DFT results

AgCu₂Al₂ (P4/mbm), (101) surface plane, t_film = 10.3 Å / r2SCAN+rVV10+SOC (remark: doubtful: it includes the strain energy of another functional's geometry) / surface energy 1.48 J/m²
KFeO2 (I-42d) / r2SCAN+rVV10 / calculated widest gap near the Fermi level 2.438 eV / calculated gap between filled and empty levels 2.438 eV
Ca₂Ir₂InSn₃ (Cm), (010) surface plane, t_film = 4.3 Å / DFT (r2SCAN) / work function 3.62 eV
chalcopyrite CuBSe₂ (I-42d), Pt at the Cu position (PtCu), 1 out of 10 / DFT (r2SCAN) / substitution energy 1.42 eV
GaAlBi2 (I-42d), (110) surface, 6.7 Å film / DFT (r2SCAN) / ionization energy 4.43 eV
TaW3 (Immm), (100) surface, 9.5 Å film / HISS+SOC / work function 4.09 eV
HfZr2TiSe8 (P3m1), P substituting for Se (site 7 of 8), 1 in 32 / vdW-DF3-opt2 / substitution energy 1.72 eV
InGa4AsSb4 (R3m) / DFT (LDA) / density of states within about 0.2 eV of the Fermi level 0.046 states/eV per atom
Ba2SbTe5 (I4mm), As substituting for Sb, 1 in 4 / vdW-DF2 / density of states within about 0.4 eV of the Fermi level 0.335 states/eV per atom
MnCoCuNi (Pmmm) / BEEF-vdW / magnetic moment 1.41 μB per atom
Y₆LuGaO (F-43m) / MS1 / formation energy -0.71 eV per atom
Ag₂Cu₂Al (P3m1), Au at the Cu position (AuCu) (site 4 of 4), doped with 25% gold / HISS / density of states within about 0.4 eV of the Fermi level 0.221 states/eV per atom